DFT results

[PBEsol] SrRh2P2 (I4/mmm), at the lattice parameters of BaRh2P2: wavenumber of the lowest-lying optical phonon at the Brillouin zone centre (negative if imaginary) = 73.75 cm⁻¹
[EAM (force field)] Ni2Co3Pd (P-6m2), -1% biaxial strain in the (11-20) plane: wavenumber of the lowest-lying optical phonon at the Brillouin zone centre (negative if imaginary) = 57.30 cm⁻¹
[HSE06] ZrTaV4 (F-43m): wavenumber of the lowest-lying optical phonon at the Brillouin zone centre (negative if imaginary) = 114.7 cm⁻¹
[rev-vdW-DF2] Ca2AgIn (Fm-3m): wavenumber of the lowest-lying optical phonon at the Brillouin zone centre (negative if imaginary) = 58.76 cm⁻¹
[r2SCAN] RbK2NaBr4 (P2/m), biaxial ε_∥ = +3%, (001) plane: wavenumber of the lowest-lying optical phonon at the Brillouin zone centre (negative if imaginary) = 36.92 cm⁻¹, direction-averaged optical dielectric constant = 2.467, directionally averaged long-wavelength refractive index = 1.571
[r2SCAN] CsNa2BiBr6 (R3), +2.4% biaxial strain in the (0001) plane, other dimensions held: wavenumber of the lowest-lying optical phonon at the Brillouin zone centre (negative if imaginary) = 28.17 cm⁻¹, direction-averaged optical dielectric constant = 3.123, directionally averaged long-wavelength refractive index = 1.767, Δn (n_e − n_o) = -0.021
[optB88-vdW] CrB-type YGe (Cmcm): wavenumber of the lowest-lying optical phonon at the Brillouin zone centre (negative if imaginary) = 92.18 cm⁻¹
[rVV10] NbTe2IBr (P-1): wavenumber of the lowest-lying optical phonon at the Brillouin zone centre (negative if imaginary) = 51.02 cm⁻¹
[PBEsol] Y4AsP2Se (P2/m), biaxial ε_∥ = -1.5%, (001) plane: wavenumber of the lowest-lying optical phonon at the Brillouin zone centre (negative if imaginary) = 102.6 cm⁻¹
[HSE06] MoPt2-type CrNi2 (Immm): wavenumber of the lowest-lying optical phonon at the Brillouin zone centre (negative if imaginary) = 183.6 cm⁻¹
[HSE06] Ti4CuAl5 (P-6m2): wavenumber of the lowest-lying optical phonon at the Brillouin zone centre (negative if imaginary) = 65.40 cm⁻¹
[PET-MAD-S 1.6 (machine-learned potential)] ottemannite (tin sesquisulfide): wavenumber of the lowest-lying optical phonon at the Brillouin zone centre (negative if imaginary) = 29.21 cm⁻¹